Within HSE06+D3(BJ), Hf2TiTe6 in P-3m1 is found to have a formation energy of -0.93 eV/atom.
Within hybrid DFT (HSE06), tetragonal H2PdRb2 in I4/mmm, tetragonal is found to have a formation energy of -0.31 eV/atom.
hexagonal CN4Nb4V in P-6m2, hexagonal was studied in r²SCAN-L, where its formation energy equals -1.07 eV/atom.
orthorhombic Cs2H4KRb in Cmmm, orthorhombic was studied in hybrid DFT (HSE06), where its formation energy equals -0.17 eV/atom.
Within DFT (PBEsol), rhombohedral AlBi2O6Sc in R3, rhombohedral is found to have a formation energy of -2.29 eV/atom.
Within MS-B86bl, KMgZnBO3Cl2 in R3 is found to have a formation energy of -2.06 eV/atom.
SrCuGa in P4/nmm was studied in hybrid DFT (HSE06), where its formation energy equals -0.28 eV/atom.
hexagonal AsLaPt in P-6m2, hexagonal was studied in DFT (r2SCAN), where its formation energy equals -1.47 eV/atom.
Within DFT (r2SCAN), In2AsSb in Pmn21 is found to have a formation energy of -0.30 eV/atom.
Na5Ga2 in R-3m was studied in BEEF-vdW, where its formation energy equals -0.03 eV/atom.
Within DFT (LDA), ZnSi in P21/m (remark: doubtful: it includes the strain energy of another functional's geometry) is found to have a formation energy of 0.22 eV/atom.
orthorhombic Ga2GeO5 in Cmcm, orthorhombic was studied in DFT (PBEsol), where its formation energy equals -1.82 eV/atom.